Computed values

formula; space group; case; functional; remark; result
adlayer of acac on Si-terminated NiSi2(111); -; 1.15 nm² cell, acac: acetylacetonate; RPBE//rev-vdW-DF2; not checked against measurements; "mean energy of formation per adspecies at a surface density of 0.9 nm⁻², relative to CH₄(g), H₂O(g) and H₂(g) 5.88 eV; mean energy of formation per adspecies at a surface density of 1.7 nm⁻², relative to CH₄(g), H₂O(g) and H₂(g) 5.98 eV; mean energy of formation per adspecies at a surface density of 2.6 nm⁻², relative to CH₄(g), H₂O(g) and H₂(g) 6.33 eV; mean energy of formation per adspecies at a surface density of 3.5 nm⁻², relative to CH₄(g), H₂O(g) and H₂(g) 6.40 eV; mean energy of formation per adspecies at a surface density of 4.3 nm⁻², relative to CH₄(g), H₂O(g) and H₂(g) 6.56 eV; mean energy of formation per adspecies at a surface density of 5.2 nm⁻², relative to CH₄(g), H₂O(g) and H₂(g) 6.88 eV"
orthorhombic Hf₀.₅Zr₀.₅O₂ capacitor with TiN(111) electrodes; -; mean line of the regular N atoms inside the electrode in a stack; LAK ΔSCF on r2SCAN geometries; one small model of the interface; BE(N 1s) from the Fermi level after calibration against a single measured line 396.99 eV
added Ga atom in a-In₂O₃; -; charge state +3, averaged over cells; DD-PBE0 on r2SCAN geometries; "not checked against measurements; a learned potential made the glass"; barrier to diffuse 10 Å from its lowest-energy site 2.44 eV
added Co atom in a-SiOCN (11% H); -; charge state 0, averaged over cells; HSE06 on r2SCAN geometries; "not checked against measurements; the glass is a bond-switching model; a lower path may be missing"; barrier to diffuse 10 Å from its lowest-energy site 2.39 eV
SiF3 adsorbed on Si-terminated CoSi2(111); -; -; r2SCAN+rVV10//rev-vdW-DF2; the same calculation in rev-vdW-DF2 missed its lab check; formation energy (gas-phase references: HF, SiH₄, H₂) -5.14 eV
AlN (aluminum nitride); -; Al_N defect, charge -1, spin 1/2, about Cs symmetry, nucleus: Al with 3 N at 1.91 to 1.92 Å and 1 Al at 2.27 Å, 2.27 Å from the atom with the most spin; HSE06 hybrid DFT; the isotropic part lacks core polarization; "aluminum-27 A-tensor principal value closest to zero -22.8 MHz; intermediate-magnitude principal value of the ²⁷Al hyperfine tensor -23.4 MHz; largest-magnitude principal component of A(²⁷Al) -26.4 MHz"
4H-silicon carbide; P6₃mc; Niᵢ defect, 4H, neutral charge state; DFT (PBEsol); from a small supercell, whose images affect the defect strongly; "smallest eigenvalue of the on-site force-constant matrix of Ni 13.5 eV/Å²; on-site IFC of Ni (intermediate axis) 13.6 eV/Å²; Ni self-force constant along the stiffest principal axis 13.6 eV/Å²"
SiCl₂CH₃* fragmentation step giving CH₃* + SiCl₂* on an Co(0001) slab; -; -; RPBE//rev-vdW-DF2; -; intrinsic activation energy of the surface step, from the adsorbed reactant 0.91 eV
gas-phase reaction SeI2 + H2O → SeI(OH) + HI; -; -; ωB97M-V//PBE0-D3(BJ); not checked against measurements; "enthalpy of reaction at 298 K 93.0 kJ mol⁻¹; ΔGr at 298 K and 1 bar 92 kJ mol⁻¹; ΔGr at 500 K and 1 bar 90 kJ mol⁻¹; ΔGr at 700 K and 1 bar 88 kJ mol⁻¹"
neutral F atom interacting with a neutral Ar atom in vacuum; -; lowest-lying state found, unrestricted orbitals; scalar-relativistic MP2; unlike r2SCAN's; difference between the numbers of majority- and minority-spin electrons at 0.1 Å 3
one Ir atom on free-standing monolayer 1T-PtS2 with two S vacancies, one in each face and as close as they can be; -; -; rev-vdW-DF2 on r2SCAN+rVV10 geometries; "the same calculation in r2SCAN+rVV10 missed its lab check; the empty opening is metastable; a lower state that displaces an atom of the sheet isn't counted"; "E_bind at the most favourable binding site, free-atom reference, positive when bound 5.48 eV; ΔE_min (ref. adatom on pristine sheet) -1.57 eV"
m-HfO₂ (1̄11) slab in vacuum (P21/c, 6 cation layers); -; 2×1 cell, bare, doped with 1 Si for Hf per 87 Å² cell, dopants in the second cation layer; r2SCAN on r2SCAN+rVV10 geometries; not checked against measurements; "ΔE_sol (reactant α-cristobalite, product m-HfO₂) 2.282 eV per Si; doping-induced change in the vacuum level difference (dopant-side surface minus opposite surface) -0.05 eV"